DFT results

[r2SCAN+rVV10] bare ruthenium(0001), reaction RuCp2 → C10H9Ru* + H* (by C-H scission; RuCp2 = bis(cyclopentadienyl)ruthenium) at a full inhibitor layer of aniline (bound by aniline → C6H6N* + ½ H2; 1.9 per nm²), less one molecule per cell,, 1.57 nm² cell: transition-state Bader charge of the reacting Ru atom = 0.10 e, transition-state Bader charge of the reacting C atom = -0.27 e, transition-state Bader charge of the reacting H atom = -0.05 e